Computed values

NaEuHgSb (sodium europium mercury antimonide) (F-43m), Mössbauer hyperfine parameters of 121Sb
functional: r2SCAN+rVV10
isomer shift against InSb (Sb): 0.59 mm/s
quadrupole coupling (Sb): 0.00 mm/s

Hf2ZrSb (Cmcm), 121Sb Mössbauer spectrum
functional: DFT-r2SCAN
isomer shift against InSb (Sb): 2.40 mm/s
quadrupole coupling (Sb): 1.96 mm/s
field gradient Vzz (Sb): -4.47 ×10²¹ V/m²
field gradient's asymmetry (Sb): 0.23

Sn<sub>4</sub>SbSe<sub>3</sub> (I4/mmm), Mössbauer hyperfine parameters of 121Sb
functional: r2SCAN+rVV10
isomer shift against InSb (Sb): -0.85 mm/s
quadrupole coupling (Sb): 5.79 mm/s
field gradient Vzz (Sb): -13.2 ×10²¹ V/m²
field gradient's asymmetry (Sb): 0.00

antimony pentafluoride (C2/c), Mössbauer hyperfine parameters of 121Sb
functional: r2SCAN+rVV10
isomer shift against InSb (Sb): 9.06 mm/s
quadrupole coupling (Sb): -14.61 mm/s
field gradient Vzz (Sb): 33.3 ×10²¹ V/m²
field gradient's asymmetry (Sb): 0.01

KSbBr<sub>6</sub> (P4<sub>2</sub>/m), Mössbauer hyperfine parameters of 121Sb
functional: r2SCAN+rVV10
isomer shift against InSb (Sb): 2.64 mm/s
quadrupole coupling (Sb): -1.07 mm/s
field gradient Vzz (Sb): 2.44 ×10²¹ V/m²
field gradient's asymmetry (Sb): 0.06

Pd<sub>4</sub>Sb (palladium antimonide) (P-1), Mössbauer hyperfine parameters of 121Sb
functional: DFT-r2SCAN
isomer shift against InSb (Sb): 1.86 mm/s
quadrupole coupling (Sb): -2.37 mm/s
field gradient Vzz (Sb): 5.40 ×10²¹ V/m²
field gradient's asymmetry (Sb): 0.63

LaCo<sub>2</sub>SbN (Cmcm), Mössbauer hyperfine parameters of 121Sb
functional: DFT-r2SCAN
isomer shift against InSb (Sb): 2.28 mm/s
quadrupole coupling (Sb): 1.04 mm/s
field gradient Vzz (Sb): -2.36 ×10²¹ V/m²
field gradient's asymmetry (Sb): 0.69

CsRb<sub>2</sub>SbI<sub>6</sub> (R3), Mössbauer hyperfine parameters of 121Sb
functional: r2SCAN+rVV10
isomer shift against InSb (Sb): -8.57 mm/s
quadrupole coupling (Sb): 0.11 mm/s
field gradient Vzz (Sb): -0.25 ×10²¹ V/m²
field gradient's asymmetry (Sb): 0.00

La2CuSbS5 (Ima2), 121Sb Mössbauer spectrum
functional: DFT-r2SCAN
isomer shift against InSb (Sb): -4.57 mm/s
quadrupole coupling (Sb): 10.16 mm/s
field gradient Vzz (Sb): -23.2 ×10²¹ V/m²
field gradient's asymmetry (Sb): 0.20

Ti<sub>5</sub>Sn<sub>2</sub>Sb (titanium tin antimonide) (Pbam), Mössbauer hyperfine parameters of 121Sb
functional: DFT-r2SCAN
isomer shift against InSb (Sb): 1.94 mm/s
quadrupole coupling (Sb): 7.16 mm/s
field gradient Vzz (Sb): -16.3 ×10²¹ V/m²
field gradient's asymmetry (Sb): 0.58

BaAu6Sb2 (P4/mmm), 121Sb Mössbauer spectrum
functional: DFT-r2SCAN
isomer shift against InSb (Sb): -0.50 mm/s
quadrupole coupling (Sb): -6.43 mm/s
field gradient Vzz (Sb): 14.7 ×10²¹ V/m²
field gradient's asymmetry (Sb): 0.00

Li4CrW2SbO12 (P1), 121Sb Mössbauer spectrum
functional: DFT-r2SCAN
isomer shift against InSb (Sb): 8.72 mm/s
quadrupole coupling (Sb): 1.39 mm/s
field gradient Vzz (Sb): -3.17 ×10²¹ V/m²
field gradient's asymmetry (Sb): 0.36

Cs<sub>3</sub>ScSb<sub>2</sub> (cesium scandium antimonide) (Ibam), Mössbauer hyperfine parameters of 121Sb
functional: r2SCAN+rVV10
isomer shift against InSb (Sb): 1.07 mm/s
quadrupole coupling (Sb): -2.59 mm/s
field gradient Vzz (Sb): 5.91 ×10²¹ V/m²
field gradient's asymmetry (Sb): 0.40

SrPd2Sb (Pnma), 121Sb Mössbauer spectrum
functional: DFT-r2SCAN
isomer shift against InSb (Sb): 1.98 mm/s
quadrupole coupling (Sb): -6.44 mm/s
field gradient Vzz (Sb): 14.7 ×10²¹ V/m²
field gradient's asymmetry (Sb): 0.40

RbTlSbF5 (Cmcm), 121Sb Mössbauer spectrum
functional: DFT-r2SCAN
isomer shift against InSb (Sb): -4.62 mm/s
quadrupole coupling (Sb): 13.68 mm/s
field gradient Vzz (Sb): -31.2 ×10²¹ V/m²
field gradient's asymmetry (Sb): 0.13

Cs<sub>2</sub>TiSb<sub>2</sub> (cesium titanium antimonide) (Ibam), Mössbauer hyperfine parameters of 121Sb
functional: r2SCAN+rVV10
isomer shift against InSb (Sb): 0.63 mm/s
quadrupole coupling (Sb): -6.23 mm/s
field gradient Vzz (Sb): 14.2 ×10²¹ V/m²
field gradient's asymmetry (Sb): 0.31

Sm<sub>3</sub>SbO<sub>3</sub> (C2/m), Mössbauer hyperfine parameters of 121Sb
functional: DFT-r2SCAN
isomer shift against InSb (Sb): 1.38 mm/s
quadrupole coupling (Sb): -1.63 mm/s
field gradient Vzz (Sb): 3.72 ×10²¹ V/m²
field gradient's asymmetry (Sb): 0.55

SrCaZnSbAs (Cmc21), 121Sb Mössbauer spectrum
functional: r2SCAN+rVV10
isomer shift against InSb (Sb): 1.28 mm/s
quadrupole coupling (Sb): 8.41 mm/s
field gradient Vzz (Sb): -19.2 ×10²¹ V/m²
field gradient's asymmetry (Sb): 0.73

Sr<sub>2</sub>Rh<sub>3</sub>Sb<sub>4</sub> (strontium rhodium antimonide) (Fmmm), Mössbauer hyperfine parameters of 121Sb
functional: DFT-r2SCAN
isomer shift against InSb (Sb): -0.38 mm/s
quadrupole coupling (Sb): 9.83 mm/s
field gradient Vzz (Sb): -22.4 ×10²¹ V/m²
field gradient's asymmetry (Sb): 0.20

In<sub>12</sub>Sn<sub>3</sub>Sb (indium tin antimonide) (P4/mmm), Mössbauer hyperfine parameters of 121Sb
functional: DFT-r2SCAN
isomer shift against InSb (Sb): -2.76 mm/s
quadrupole coupling (Sb): -0.37 mm/s

RbZnSbBr<sub>6</sub> (P312), Mössbauer hyperfine parameters of 121Sb
functional: r2SCAN+rVV10
isomer shift against InSb (Sb): -9.90 mm/s
quadrupole coupling (Sb): 0.13 mm/s
field gradient Vzz (Sb): -0.29 ×10²¹ V/m²
field gradient's asymmetry (Sb): 0.00

La<sub>5</sub>CoSb<sub>2</sub> (lanthanum cobalt antimonide) (Pbam), Mössbauer hyperfine parameters of 121Sb
functional: r2SCAN+rVV10
isomer shift against InSb (Sb): 1.43 mm/s
quadrupole coupling (Sb): -1.52 mm/s
field gradient Vzz (Sb): 3.48 ×10²¹ V/m²
field gradient's asymmetry (Sb): 0.73

K<sub>2</sub>NpSbSe<sub>4</sub> (P2/m), Mössbauer hyperfine parameters of 121Sb
functional: r2SCAN+rVV10
isomer shift against InSb (Sb): -8.27 mm/s
quadrupole coupling (Sb): 1.38 mm/s
field gradient Vzz (Sb): -3.16 ×10²¹ V/m²
field gradient's asymmetry (Sb): 0.79

Pt<sub>5</sub>GeSb (P4/mmm), Mössbauer hyperfine parameters of 121Sb
functional: DFT-r2SCAN
isomer shift against InSb (Sb): 2.92 mm/s
quadrupole coupling (Sb): 1.23 mm/s
field gradient Vzz (Sb): -2.81 ×10²¹ V/m²
field gradient's asymmetry (Sb): 0.00

Ga<sub>4</sub>Sb<sub>2</sub>O<sub>9</sub> (Pbam), Mössbauer hyperfine parameters of 121Sb
functional: DFT-r2SCAN
isomer shift against InSb (Sb): -4.54 mm/s
quadrupole coupling (Sb): 15.67 mm/s
field gradient Vzz (Sb): -35.7 ×10²¹ V/m²
field gradient's asymmetry (Sb): 0.09

TaV<sub>2</sub>Sb (tantalum vanadium antimonide) (P4<sub>2</sub>/mmc), Mössbauer hyperfine parameters of 121Sb
functional: DFT-r2SCAN
isomer shift against InSb (Sb): 3.64 mm/s
quadrupole coupling (Sb): 2.60 mm/s
field gradient Vzz (Sb): -5.93 ×10²¹ V/m²
field gradient's asymmetry (Sb): 0.50

SrRh6Sn3Sb (P-6m2), 121Sb Mössbauer spectrum
functional: DFT-r2SCAN
isomer shift against InSb (Sb): 3.13 mm/s
quadrupole coupling (Sb): -0.84 mm/s
field gradient Vzz (Sb): 1.92 ×10²¹ V/m²
field gradient's asymmetry (Sb): 0.00

SrCu<sub>2</sub>Sb<sub>2</sub> (strontium copper antimonide) (I4/mmm), Mössbauer hyperfine parameters of 121Sb
functional: DFT-r2SCAN
isomer shift against InSb (Sb): 0.60 mm/s
quadrupole coupling (Sb): -11.17 mm/s
field gradient Vzz (Sb): 25.5 ×10²¹ V/m²
field gradient's asymmetry (Sb): 0.00

Tl<sub>3</sub>Y<sub>2</sub>SbSe<sub>6</sub> (C2/m), Mössbauer hyperfine parameters of 121Sb
functional: r2SCAN+rVV10
isomer shift against InSb (Sb): -7.79 mm/s
quadrupole coupling (Sb): 1.51 mm/s
field gradient Vzz (Sb): -3.45 ×10²¹ V/m²
field gradient's asymmetry (Sb): 0.06

Pd8AlSb2 (Immm), 121Sb Mössbauer spectrum
functional: DFT-r2SCAN
isomer shift against InSb (Sb): 1.78 mm/s
quadrupole coupling (Sb): 1.55 mm/s
field gradient Vzz (Sb): -3.54 ×10²¹ V/m²
field gradient's asymmetry (Sb): 0.40

BaCd2Sb2 (P-3m1), 121Sb Mössbauer spectrum
functional: r2SCAN+rVV10
isomer shift against InSb (Sb): 0.80 mm/s
quadrupole coupling (Sb): 2.05 mm/s
field gradient Vzz (Sb): -4.68 ×10²¹ V/m²
field gradient's asymmetry (Sb): 0.00

Sb(SeH)Se (Pnma), 121Sb Mössbauer spectrum
functional: r2SCAN+rVV10
isomer shift against InSb (Sb): -6.06 mm/s
quadrupole coupling (Sb): 9.16 mm/s
field gradient Vzz (Sb): -20.9 ×10²¹ V/m²
field gradient's asymmetry (Sb): 0.05